DFT results

formula  case  theory  remark  bond length Cu-O [Å]  bond length Cu-C (to the adsorbate) [Å]  bond length Cu-O (to the adsorbate) [Å]  bond length Cu-Mo (to the adsorbate) [Å]
clean (111)-oriented Cu₂O surface  surface Cu atom (bonded to O, and to C, O and Mo of the adsorbate; 0.7 Å below the adsorbate-free surface's top heavy atom) beside intact adsorbed Mo(CO)6, adsorption density 0.81 nm⁻²  r²SCAN+rVV10  another termination may be more stable; the surface is metastable, as it has a lower form; partly dissociated, with a bond stretched by over 18%; includes a rearrangement of the slab; a bond of the surface opens  1.91  2.00  2.34  2.77